Simulation summary

Q: What does r2SCAN give for a crystalline HfZr/Al2O3 gate stack, with 7 interfacial O atoms per nm² (remark: a learned potential made the glass)?
A: The Φ_m of the separated electrode is 3.805 eV and the work of adhesion W_ad for rigid separation is 2.364 J/m².